Calculated properties

[rev-vdW-DF2//r2SCAN+rVV10] bare Co(0001), reaction MoO2Br2 → MoOBr2* + O*, 0.84 nm² cell (remark: not checked against measurements): E(adsorbed products) − E(separated reactants), with the surface annealed = -2.06 eV
[r2SCAN+rVV10] clean p(2×2)-reconstructed Si0.5Ge0.5(100) surface with asymmetric dimers, C atom (in C2H5; bonded to 3 H and C) of reacted AlEt3 (split into C4H10Al (on Ge) and C2H5 (on Si)), coverage 0.82 per nm² (remark: one random arrangement of the alloy; other products may be lower): length of the C–H bond = 1.09 Å, interatomic distance between bonded C atoms = 1.53 Å, vertical distance above the highest heavy atom of the adsorbate-free surface = 1.5 Å
[transition-state theory on ωB97M(2)//PBE0-D3(BJ) with Lindemann falloff] gas-phase reaction cyclo[C(CH2CH3)(SiCl3)CHCHCHCH] → cyclo[C(CHCH3)CHCHCHCH] + SiHCl3 (remark: the same calculation in ωB97M-V missed its lab check on main-group rates): log10 k(T, p) in s⁻¹ for T = 300 °C, p = 100 Pa, bath gas N2 = -16.0
[HSE06 (partly with r2SCAN force constants) + T-matrix and Boltzmann transport] rutile SnO2 in P42/mnm, vacancy on O's site, neutral, 1e20 defects/cm³ (remark: the same calculation in r2SCAN missed its lab check; a lower structure may have been missed; this charge state may not be the stable one): mean defect-induced phonon scattering rate at 1.5 THz = 19 ns⁻¹, mean defect-induced phonon scattering rate at 2 THz = 180 ns⁻¹, mean defect-induced phonon scattering rate at 3 THz = 65 ns⁻¹, mean defect-induced phonon scattering rate at 4 THz = 65 ns⁻¹, mean defect-induced phonon scattering rate at 6 THz = 46 ns⁻¹, mean defect-induced phonon scattering rate at 8 THz = 71 ns⁻¹
[ωB97M-V//ωB97X-D3(BJ)] gas-phase dissociative ionization e⁻ + SiF(OMe) → Si(OMe) + F⁺ + 2 e⁻ (remark: not checked against measurements): thermochemical onset at 0 K = 24.02 eV
[HSE06] Pt5P2 in C2/c, r2SCAN structure, axes b < c < a: constant-mean-free-path ρλ (harmonic mean over the three principal axes) = 18.9 ×10⁻¹⁶ Ω m²
[ωB97M(2)//PBE0-D3(BJ)] gas-phase reaction SiHMe(OEt)2 + H2O → SiHMe(OH)(OEt) + EtOH (remark: not checked against measurements; the barrier from the reactants' complex may be much higher): apparent enthalpy barrier of the single step at 298 K, relative to infinitely separated reactants = 92.8 kJ mol⁻¹
[ωB97M-V//ωB97X-D3(BJ)] gaseous Zr(NMe2)(OH), name: (dimethylamido)(hydroxo)zirconium (remark: not checked against measurements): vertical detachment energy (VDE) of the anion = 0.61 eV
[r2SCAN] a-InZnO (In:Zn = 1:5), Zn atom (bonded to 5 O; to 4 O without the defect; 2.73 Å from the defect) at interstitial H (charge -1; as H on metal; nearest metals Zn at 1.7 Å, Zn at 1.9 Å, In at 2.5 Å, Zn at 2.6 Å and Zn at 2.7 Å) (remark: not checked against measurements; a learned potential made the glass; usually not the lowest form at this charge; without the cell's charged background, about 0.2 eV higher per unit of positive charge; with the core hole its sign may differ): initial-state chemical shift of the Zn 1s binding energy from its mean in the defect-free film = -0.03 eV, initial-state Zn 1s core-level binding energy shift relative to the same atom in the defect-free structure = -0.29 eV
[r2SCAN] amorphous In-Ga-Zn oxide (In:Ga:Zn = 2:1:3), metal with the most spin at interstitial H (charge 0; with a neutral H atom or a hole on O) (remark: a learned potential made the glass; the isotropic part lacks core polarization; such forms are almost never the stable ones; most sites ionize in HSE06): isotropic ⁶⁷Zn hyperfine coupling (mean over 4 sites where that is Zn) = -19.0 MHz, isotropic ⁶⁷Zn hyperfine coupling (lowest of 4 sites where that is Zn) = -58.0 MHz, isotropic ⁶⁷Zn hyperfine coupling (highest of 4 sites where that is Zn) = 30.0 MHz, scatter (1σ) of the isotropic ⁶⁷Zn hyperfine coupling (over 4 sites where that is Zn) = 36 MHz
[PBEsol on HSE06 geometries] Al2O3 on InAs(001) with In termination, model's 8 O atoms bonded to two Al in the amorphous Al2O3 in a stack (remark: atoms' shifts narrowly missed their lab check; one small model of the interface): mean O 1s chemical shift (initial state) from the average binding energy in the bulk-like region of the amorphous Al2O3 = -0.87 eV, min ΔEB(O 1s, initial state) relative to the amorphous Al2O3 interior mean = -1.07 eV, highest O 1s core-level BE shift excluding final-state effects, referenced to the mean line inside the amorphous Al2O3 = -0.62 eV
[RPBE on rescaled r2SCAN geometries] Al in Fm-3m, free-standing 1.47 nm diameter [110] nanowire, 30 atoms per repeat (remark: not checked against measurements): E − E_bulk per atom at 0 K = 0.237 eV/atom, excess energy per unit nominal surface area at 0 K = 0.85 J/m^2
[r2SCAN + Boltzmann transport with a constant relaxation time] La2Ir7 in R-3m, r2SCAN structure (remark: this method missed its lab check on Hall coefficients for a constant mean free path): initial slope dρ_H/dB of the ordinary Hall resistivity for B ∥ a at 295 K (negative if electron-like) = 3.94 ×10⁻¹⁰ m³/C, low-field ordinary RH (295 K, H ∥ c) = 2.67 ×10⁻¹⁰ m³/C, low-field ordinary Hall constant at 295 K, averaged over field directions (positive if hole-like) = 3.52 ×10⁻¹⁰ m³/C
[r2SCAN with semicore states] a-InGaZnO4 at a low density of 5.53 g/cm³, O atom (bonded to 3 In at 2.08 to 2.13 Å), defect-free, quenched sample 8 (remark: such values missed their lab check; a learned potential made the glass): NQCC C_Q for ¹⁷O = 3.86 MHz
[harmonic transition-state theory on rev-vdW-DF2] surface reaction HBr_ad → Br_ad + H_ad on the Al termination of γ-TiAl(110) (remark: this method missed its lab check on barriers): log10 of the forward rate coefficient in s⁻¹ at 200 °C = 12.1, log10 of the forward rate coefficient in s⁻¹ at 300 °C = 12.1, log10 of the forward rate coefficient in s⁻¹ at 400 °C = 12.1, log10 of the backward rate constant in site⁻¹ s⁻¹ at 300 °C and unit coverages = -1.8, log10 of the reactive sticking coefficient at 300 °C = -0.2
[r2SCAN+rVV10] perovskite-type SrTiO3/BaTiO3 superlattice with (110) interfaces, 1 and 3 cation planes in turn, stress-free, space group Pm, pseudocubic axes a ≤ b (remark: not checked against measurements): lattice parameter along the a axis = 3.983 Å, lattice parameter b = 3.983 Å, cell parameter along the c axis = 3.968 Å, Vf.u. = 62.94 Å³, average M–X–M angle between connected octahedra = 173.0 deg, max(abs(α − 90°), abs(β − 90°), abs(γ − 90°)) = 0.2 deg
[B3LYP-D4/C-PCM] first transition state in the aqueous oxidation of the Si-Si bond of Si(SiH3)(OH)F-SiH3 (a cluster model of silicon) by HO2⁻, 3 further explicit waters, etchant at 1 mol/L, multistep oxidation; at this point: Si-O forms and 2 H transfers: Si–Si_LG distance (LG: leaving group) = 2.347 Å, absolute value of the imaginary frequency = 720 cm-1, Si-O distance (forming bond) = 2.625 Å, angle θ between the incipient bond and the bond to the leaving group (LG) = 71 deg
[rev-vdW-DF2] clean Ru(0001), ordered monolayer of the phosphonic acid C8H19O3P (R-PO(OH)2 → RPO3* + H2, R = octyl), 3.97 molecules per nm², 1 per cell (remark: not checked against measurements): SAM formation energy per molecule vs the unfunctionalized surface and gas-phase precursor (negative if exothermic) = -2.54 eV, area-normalized reaction energy with respect to the uncoated substrate and the vapor (negative values favorable) = -10.1 eV/nm², surface work function prior to functionalisation = 5.35 eV
[ωB97M-V//r2SCAN+rVV10] H2O adsorbate on a substrate-free WSe2 monolayer, coverage 0.66 per nm², intact (remark: not checked against measurements): adsorption energy, defined as E(adsorbate/surface) − E(surface) − E(free adsorbate) = -0.14 eV
[r2SCAN-D4//ωB97X-D3(BJ)] gas-phase dissociative ionization e⁻ + WPhCl5 → WPhCl4 + Cl⁺ + 2 e⁻ (remark: not checked against measurements): thermochemical onset at 0 K = 15.13 eV
[HSE06 ΔSCF on r2SCAN+rVV10 geometries] amorphous SiO2 surface at a coverage of 4.1 OH per nm², C atom (in C5H13O2Si; bonded to 3 H and C) of the adsorbed product of the step O-H* + Si(nPr)(OMe)3 → O-Si(nPr)(OMe)2* + MeOH, coverage 0.69 per nm² (remark: its lab check passed, but had no case like this; one small patch, and a learned potential made the glass; the surface is metastable, as it has a lower form; the product may have lower forms): C 1s core-level binding energy (CLBE, from the surface's pre-adsorption vacuum level, aligned to one measured peak) = 290.72 eV
[B3LYP-D4/C-PCM with no outer waters] aqueous [MoOF6]²⁻, pentagonal bipyramidal, singlet: zero-point energy (ZPE) = 40.2 kJ mol⁻¹, CN of Mo = 7
[harmonic transition-state theory on r2SCAN+rVV10//rev-vdW-DF2] the reaction CH3OH* → CH3* + OH* on Si-terminated tetragonal MoSi2(112) (remark: the same calculation in rev-vdW-DF2 missed its lab check on barriers): log10 of the forward rate coefficient in s⁻¹ at 200 °C = 6.1, log10 of the forward rate coefficient in s⁻¹ at 300 °C = 7.6, log10 of the forward rate coefficient in s⁻¹ at 400 °C = 8.6, log10 of the backward rate constant in site⁻¹ s⁻¹ at 300 °C and unit coverages = -14.0, log10 of the reactive sticking coefficient at 300 °C = -1.9
[DD-PBE0] interstitial O in amorphous In-Ga-Zn-O with an In:Ga:Zn atomic ratio of 1:1:2, at a site where it rests at charge 0 as a peroxide ion, with O bonded to Zn at 1.98 Å, In at 2.30 Å, In at 2.33 Å, and O bonded to Zn at 2.05 Å, Zn at 2.30 Å (remark: a learned potential made the glass; not checked against measurements, and a related check on crystals missed; a single hole may be bound too weakly; one site in one model): effective electron–electron correlation energy U = -0.66 eV
[r2SCAN+rVV10] HBr adsorbed on AlN(0001), with NH2 on three in four of the top Al atoms and NH3 on the rest, coverage 1.00 per nm², reacted: split into Br (unbound) and H (on N), 1 Br-H bond opened (remark: not checked against measurements; the slab has an unscreened polarization field; other products may be lower): adsorption energy with surface reaction, referenced to the gas-phase molecule (exothermic negative) = -1.38 eV
[LC-ωPBE-D3(BJ)/SMD//B3LYP-D4 with no outer waters] aqueous conversion of [Fe(NH3)3(H2O)3]²⁺ (octahedral, quintet) to [Fe(NH3)3(H2O)3]²⁺ (octahedral, singlet) (remark: not checked against measurements): ΔG⦵ at 25 °C = 97.1 kJ mol⁻¹
[harmonic transition-state theory on RPBE//rev-vdW-DF2] SiICH2CHCH2* dissociation into CH2CHCH2* and SiI* on the Ni/Si-terminated NiSi(111) surface (remark: the surface itself rearranges): log10 of the forward rate coefficient in s⁻¹ at 200 °C = 4.3, log10 of the forward rate coefficient in s⁻¹ at 300 °C = 6.0, log10 of the forward rate coefficient in s⁻¹ at 400 °C = 7.2
[r2SCAN] 2H-tungsten disulphide, W vacancy defect paired with a W vacancy defect, 2H polytype, at the measured lattice, charge 0, atom: W with 7 S at 2.39 to 2.83 Å, 2.8 Å from the defect: ground-state Bader charge of W = 1.45 e, Bader charge difference Δq of W (defective minus pristine crystal) = 0.09 e
[r2SCAN] polar orthorhombic (Pca21) Hf0.5Zr0.5O2 with Ba on 6.25% of the cation sites and compensating vacancies on 3.12% of the O sites, (111) film at +2% biaxial strain, one quasi-random Hf15Zr15Ba2O62 cell, single domain, axis 1 the long one and 3 along the polarization as counted from fluorite (remark: not checked against measurements; the polar phase is strongly distorted; functionals disagree widely): piezoelectric strain coefficient d33,f of a clamped thin film, normal to the film plane = 0.27 pm/V
[transition-state theory on ωB97M-V//r2SCAN+rVV10] a-HfO2 with a surface OH coverage of 6.7 per nm², reaction O-H* + Hf(OtBu)4 → O-Hf(OtBu)3* + tBuOH (Hf(OtBu)4 = tetrakis(tert-butoxo)hafnium) at a full inhibitor layer of trimethoxy(propyl)silane (bound by Si(nPr)(OMe)3 + H* → SiC5H13O2* + CH4O; 2.5 per nm²), 1.19 nm² cell, gas at 10 Pa (remark: not checked against measurements; crowded by its periodic images; from a constrained structure, not a true saddle; one patch of a glass that a learned potential made; with estimated vibrations): log10[k(250 °C)/s⁻¹] for the adsorbed precursor state reacting = -30.8
[ωB97M-V without VV10//ωB97X-D3(BJ)] gaseous nBuOH, name: 1-butanol: dipole moment = 1.50 D, average static electronic dipole polarizability = 8.69 Å³
[r2SCAN] interstitial N in the Σ11 (113)[1-10] symmetric tilt GB of CaF2-structured NiSi2, most stable interstitial site, one solute atom per 0.72 nm² (remark: not checked against measurements): segregation energy referenced to an interstitial site in bulk NiSi2 (negative values favor segregation) = -1.74 eV